DFT results

Pb₇Se₃Te₄ in R3̄m, No. 166, uniaxial strain ε = +0.8% along [0001] by HSE06 hybrid DFT → calculated lowest direct band-gap energy E_dir 1.041 eV